Calculations on MgScZn in P4/nmm with r2SCAN+rVV10 yield a formation energy from the elements of -0.17 eV per atom.
Calculations on ordered In0.625Al0.375As0.625Sb0.375 in R3m, no. 160 with r2SCAN yield a formation energy from the elements of -0.33 eV per atom.